Computed values

| compound | symmetry | case | functional | result |
|---|---|---|---|---|
| EuPb3 | P4/mmm | shear strain of +3.6% between the [110] and [001] directions | MACE-MPA-0 (machine-learned potential) | E_strained − E_unstrained 2.714 meV/atom; τ 0.790 GPa |
| Ga3As2Sb | P3m1 | shear strain of +2.25% between the [11-20] and [1-100] directions | PBE | E_strained − E_unstrained 1.259 meV/atom; τ 0.762 GPa |
| SiGe | P-6m2 | (10-10) in-plane biaxial strain of -0.5% | PBE | E_strained − E_unstrained 0.621 meV/atom; average in-plane stress (σ_xx + σ_yy)/2 (tensile > 0) -0.913 GPa |
| Hf2Nb2CN3 | Pm | +0.75% biaxial strain in the (001) plane | PET-OMat-S (machine-learned potential) | E_strained − E_unstrained 1.919 meV/atom; average in-plane stress (σ_xx + σ_yy)/2 (tensile > 0) 3.573 GPa |
| MgZnO2 | P3m1 | (0001) biaxial strain, ε_∥ = -2.25%, ε_⊥ = 0 | rigid-ion Morse (force field) | E_strained − E_unstrained 12.62 meV/atom; average in-plane stress (σ_xx + σ_yy)/2 (tensile > 0) -7.989 GPa |
| Mg2GaVP4 | I-4 | +1% biaxial strain in the (100) plane | PET-OMAD-S (machine-learned potential) | E_strained − E_unstrained 0.869 meV/atom; average in-plane stress (σ_xx + σ_yy)/2 (tensile > 0) 0.635 GPa |
| CdZnO2 | Pmc21 | +3% [001] uniaxial strain, lateral dimensions fixed | RPBE | E_strained − E_unstrained 5.796 meV/atom; σ_uniaxial (tensile > 0) 4.302 GPa |
| TiMoCN | P3m1 | +1% [0001] uniaxial strain, lateral dimensions fixed | SevenNet-l3i5 (machine-learned potential) | E_strained − E_unstrained 2.074 meV/atom; σ_uniaxial (tensile > 0) 6.295 GPa |
| ScGe2SbTe5 | P3m1 | -1% biaxial strain in the (0001) plane | rev-vdW-DF2 | E_strained − E_unstrained 1.574 meV/atom; average in-plane stress (σ_xx + σ_yy)/2 (tensile > 0) -0.848 GPa |
| WMoO6 | P4/n | (001) in-plane biaxial strain of +1.2% | PBEsol | E_strained − E_unstrained 1.328 meV/atom; average in-plane stress (σ_xx + σ_yy)/2 (tensile > 0) 1.507 GPa |
| TiMoRu6 | P-6m2 | (11-20) in-plane biaxial strain of +1.6% | PET-MAD-S 1.6 (machine-learned potential) | E_strained − E_unstrained 7.375 meV/atom; average in-plane stress (σ_xx + σ_yy)/2 (tensile > 0) 5.297 GPa |
| HfSn3S7Se | Pm | -1% uniaxial strain parallel to [100] | optB88-vdW | E_strained − E_unstrained 0.794 meV/atom; σ_uniaxial (tensile > 0) -0.977 GPa |
| AgPt3Au2 | C2 | (001) in-plane biaxial strain of -0.8% | EAM (force field) | E_strained − E_unstrained 1.771 meV/atom; average in-plane stress (σ_xx + σ_yy)/2 (tensile > 0) -2.291 GPa |
| Ge3Si7 | Cm | -0.8% uniaxial strain along [010] | SevenNet-l3i5 (machine-learned potential) | E_strained − E_unstrained 0.507 meV/atom; σ_uniaxial (tensile > 0) -0.941 GPa |
| Sr2TiSnO6 | Fm-3m | (001) biaxial strain, ε_∥ = +2%, ε_⊥ = 0 | PBEsol | E_strained − E_unstrained 11.57 meV/atom; average in-plane stress (σ_xx + σ_yy)/2 (tensile > 0) 7.341 GPa |
| zinc-blende gallium antimonide | F-43m | +2% uniaxial strain parallel to [111] | PBE | E_strained − E_unstrained 2.904 meV/atom; σ_uniaxial (tensile > 0) 1.680 GPa |